α-cristobalite SiO2(101) with 4.9 single silanols per nm², etch step (*O)3SiF + PF3(g) → (*O)2SiF2 + *OPF2 (PF3 breaking the Si-O back bond), 1.63 nm² cell | HSE06-D3(BJ)//r²SCAN+rVV10 (remark: r2SCAN+rVV10 missed its lab check on barriers) | barrier height ΔE‡ above the adsorbed pre-reaction complex: 2.23 eV | energy of the transition state with respect to the infinitely separated reactants: 1.92 eV | ΔE‡_rev: 1.39 eV | overall energy barrier (largest rise from any state to a later one): 2.23 eV
(2×1)-reconstructed Si(100) carrying one Br on every dimer atom, etch step (*Si)2SiBr2 → the surface without it + SiBr2(g) (SiBr2 leaving; once the site has reacted with 1 HBr), surface area of 1.18 nm² per cell | RPBE//r²SCAN+rVV10 (remark: r2SCAN+rVV10 missed its lab check on barriers; includes the strain of a crowded layer) | barrier height: 1.21 eV | reverse barrier height referenced to the adsorbed products: 0.41 eV | overall barrier height with desorption, max(Ej − Ei) for state j after state i: 1.21 eV
clean rutile TiO2(110) surface, etch step CH3F(g) → CH3 (on 1 O) + F (on 1 Ti) (CH3F breaking its C-F bond), surface area of 1.15 nm² per cell | ωB97M-V//r²SCAN+rVV10 (remark: not checked against measurements; sensitive to the slab's thickness) | barrier height measured from the adsorbed state: 1.94 eV | ETS − E_separated reactants: 1.18 eV | backward reaction barrier: 3.05 eV
otherwise H-passivated Si(001)-2×1 surface, reaction SiH4(g) → SiH3* + H* (dissociative adsorption; SiH3 goes to the Ge atom and H to the Si atom) at the two atoms of one dimer (bare Si and bare Ge), A = 2.36 nm² per surface cell | ωB97M-V//r²SCAN+rVV10 (remark: r2SCAN+rVV10 missed its lab check on barriers) | ΔE‡ (from the adsorbed state): 0.44 eV | ETS − E(separated reactants): 0.02 eV | backward reaction barrier: 2.25 eV | overall energy barrier (largest rise from any state to a later one): 0.44 eV
bare β-Si3N4(0001), etch step CH2F2(g) → CH2F (on 1 N) + F (on 1 Si) (CH2F2 breaking its C-F bond), 1.50 nm² cell | RPBE//r²SCAN+rVV10 (remark: not checked against measurements; the surface is metastable, as it has a lower form) | barrier height ΔE‡ above the adsorbed pre-reaction complex: 0.27 eV | energy of the transition state with respect to the infinitely separated reactants: 0.00 eV | ΔE‡_rev: 2.45 eV
OH-terminated amorphous Al2O3 (7.2 OH nm⁻²), reaction aniline → NHPh* + H* (by N-H scission), A = 1.11 nm² per cell | HSE06-D3(BJ)//r²SCAN+rVV10 (remark: r2SCAN+rVV10 missed its lab check on barriers; one patch of a glass that a learned potential made; other bonds change too; the slab has a lower form) | barrier height measured from the adsorbed state: 1.32 eV | energy of the transition state with respect to the separated reactants: -0.18 eV
(2×1)-reconstructed Ge(100) carrying one Cl on every dimer atom, etch step (*Ge)GeCl3 → *GeCl + GeCl2(g) (GeCl2 leaving; once the site has reacted with 2 HCl), surface area of 1.28 nm² per cell | RPBE//r²SCAN+rVV10 (remark: r2SCAN+rVV10 missed its lab check on barriers; includes the strain of a crowded layer) | barrier height: 0.79 eV | reverse barrier height referenced to the adsorbed products: 1.37 eV
Cu2O(100) slab with 5.6 bridge-bonded OH per nm² (native Cu oxide model), reaction O-H* + Hf(OiPr)4 → O-Hf(OiPr)3* + iPrOH (Hf(OiPr)4 = tetraisopropoxohafnium), A = 1.43 nm² per cell | optB88-vdW//r²SCAN+rVV10 (remark: r2SCAN+rVV10 missed its lab check on barriers; crowded by its periodic images; includes a rearrangement of the surface) | barrier height measured from the adsorbed state: 0.15 eV